First-principles data

Within harmonic transition-state theory on RPBE//rev-vdW-DF2, the reaction Ta(N(CH3)2)5* → Ta(CH3NCH2)(N(CH3)2)4* + H* on Si-terminated TaSi2(10-12) (remark: the barrier may be too low, as DFT didn't follow the whole path) is found to have a log₁₀(k_−1/s⁻¹), reverse step, per site with θ = 1 for each reacting adsorbate, T = 300 °C of 13.1 and a log10 of the reactive uptake coefficient per gas-surface collision at T = 300 °C of -19.6.
Within ωB97M-V//r²SCAN+rVV10 with a CCSD(T) cluster correction, the etch step (*O)3Si(OH) + HF(g) → (*O)3SiF + H2O(g) (HF replacing OH, with a neighbouring group of the surface as the proton's relay) on amorphous SiO2 with 4.1 OH per nm² (at a site where one Si atom starts bonded to O at 1.59, O at 1.61, O at 1.64, O at 1.65 Å, 1.45 nm² cell) (remark: not checked against measurements; one patch of a glass that a learned potential made; one site of one small amorphous model; the surface is metastable, as it has a lower form) is found to have a reactant adsorption energy before reaction (negative means binding) of -0.68 eV, an E_rxn, isolated reactants to isolated products of -0.34 eV, a reaction energy to the adsorbed products, referenced to the separated reactants, excluding desorption of -0.37 eV and a product desorption energy of 0.03 eV.
Within HSE06 on r²SCAN geometries, an O atom (bonded to 2 Ga and 1 Zn; 3.55 Å from the defect) at an O vacancy (charge +2; the missing O was bonded to 3 Ga; nearest metals Ga at 2.0 Å, Ga at 2.2 Å, Ga at 2.4 Å, Zn at 3.1 Å and Ga at 3.1 Å) in a-Ga-Zn-O (cation ratio Ga:Zn = 2:1) (remark: such values missed their lab check; a learned potential made the glass) is found to have an oxygen-17 quadrupolar coupling C_Q of 6.17 MHz.
Si on Al's site in zinc-blende AlP (F-43m) was studied in DD-RSH-CAM (remark: a further charge may be stable; this method missed its lab check), where its most positive stable charge state equals 1 e and its lowest stable charge state q equals 0.00 e.